monoclinic Rb2Cd2PdBr8 [C2/m]
functional: r²SCAN+rVV10 shifted to the HSE06 gap
n(589 nm) at 33° from c: 1.94
refractive index for 589 nm light polarised parallel to the b-axis: 2.04
refractive index for 589 nm light polarised at an angle of 50° to the a-axis: 2.17